* Ta5Se2(001) surface (I4/mmm): r2SCAN+rVV10 surface formation energy 0.27 J/m2